First-principles data

As1 S3 Sb1 (001) surface (space group Pnma, orthorhombic) by r2SCAN+D4 => ionisation energy 5.7 eV
Fe5 Ni7 (113) surface (space group P4/mmm, tetragonal) by r2SCAN (remark: on (113), next to Ni, at a higher saddle than the lowest, with the bond at 1.09 Å) => E_TS for H2 dissociation in r2SCAN -0.36 eV
O1 Sc3 Zn1 (space group Pm-3m, cubic) by r2SCAN+rVV10 => mass per unit volume 4.41 g/cm³, signed distance to the hull of all other phases (positive above) -61 meV/atom, cohesive energy E_c 4.98 eV/atom, density of states at the Fermi energy 0.42 per eV per atom
Pd4H3 (space group R-3m) by r2SCAN+rVV10 => mass per unit volume 10.73 g/cm³, signed distance to the hull of all other phases (positive above) 24 meV/atom, cohesive energy E_c 3.62 eV/atom, density of states at the Fermi energy 0.24 per eV per atom
BaTa2V2O11 (space group R-3m), (0001) surface by r2SCAN+U (remark: may be polar) => E_surf 1.8 J/m^2
pyrochlore La2Hf2O7 (space group Fd-3m) by G₀W₀@r2SCAN, before the exciton => theoretical QP gap E_g (G₀W₀, no e–h interaction) 6.47 eV
Mg4O(AsO4)2 (space group P21/c) by DD-r2SCANH with spin-orbit coupling => DD-r²SCANH direct–fundamental gap difference E_g,dir − E_g 0.00 eV
Ba1 Cd1 O2 (011) surface (space group Pnma, orthorhombic) by the study of adsorption in HSE06+D4 (starting from r2SCAN's structures) => ΔE_H* (HSE06+D4) -0.476 eV
Ge4 Nd1 Ni6 (space group P-6m2, hexagonal) by LDA (remark: 4f moments left out) => net magnetization 0.0 μB per atom
Th3NbC4 (space group Pm-3m) by r2SCAN+rVV10 => volume 17 Å^3/atom
Ge3 Se4 (space group C2/m, monoclinic) by r2SCAN+rVV10 => elongation of the equilibrium crystal habit 1.08, flatness of the equilibrium crystal habit 1.17, dominant facet family's share of the equilibrium crystal shape (ECS) area 26 %, surface energy weighted by Wulff facet area fractions 0.30 J/m^2, formation energy E_f of 5 nm NPs -0.105 eV/atom, equilibrium crystal shape (ECS) sphericity Ψ 0.91
La1 Pt2 Zn4 (201) surface (space group P4_2/mnm, tetragonal) by r2SCAN => E_vac − E_F 3.7 eV
Bi7 O48 Ru16 V1 (space group P-31m, trigonal) by r2SCAN => volume 12 Å^3/atom
Hf1 Na1 O6 Sb1 Sr1 (space group F-43m, cubic) by HSE06 => theoretical E_g 5.5 eV
Ba7 In3 O2 (space group Cmmm, orthorhombic) by r2SCAN => formation enthalpy -1.3 eV/atom
Au1 Cl4 K5 (space group C2/m, monoclinic) by r2SCAN+rVV10 => formation enthalpy -1.9 eV/atom